compound, space group, theory, bulk modulus K [GPa]
YMn2GeSi, I4mm, DFT-r2SCAN, 90
RbCO2N5, Cc, DFT-r2SCAN, 15